DFT results

[LDA] Sn₆GeSi₅ in Pm, antimony replacing silicon (site 3 of 5), site fraction 1/10 (remark: doubtful: it includes the strain energy of another functional's geometry): substitution energy = 0.35 eV
[PET-OMAD-S (machine-learned potential)] CsCl-type RuSi in Pm-3m, Zn substituting for Ru, 1 in 16: substitution energy = 2.81 eV
[SevenNet-l3i5 (machine-learned potential)] YNiIn₂ in Cmcm, zinc replacing nickel, site fraction 1/8: substitution energy = 0.34 eV
[MACE-MPA-0 (machine-learned potential)] Zr₆NbC₇ in R3̄m, hafnium replacing zirconium (site 1 of 3), site fraction 1/18: substitution energy = -0.28 eV
[PET-OMat-S (machine-learned potential)] HP2-SiS₂, iridium replacing silicon (site 1 of 3), site fraction 1/12: substitution energy = 2.87 eV
[TM] Au₂ZnAt₄ in P4̄2m, mercury replacing zinc, site fraction 1/4 (remark: doubtful: it includes the strain energy of another functional's geometry): substitution energy = 0.49 eV
[r²SCAN] Pt2Pd4GeSi2 in P1, Ni substituting for Pt (3-fold site), 1 in 6: substitution energy = 0.63 eV
[HSE06] ZnSnSb2 in I-42d, Mg substituting for Zn, 1 in 10: substitution energy = -0.26 eV